V_O centre in the near-interface region of the SiO₂/4H-SiC(112̄0) system, layer: amorphous SiO₂, distance from interface 2: 3.0 Å, bonded atoms: 2 Si
functional: HISS
remark: one site in one model; shallow levels aren't counted
stable charge with the Fermi level at the VBM of 4H-SiC: 2 e
stable charge with the Fermi level at the CBM of 4H-SiC: 0.00 e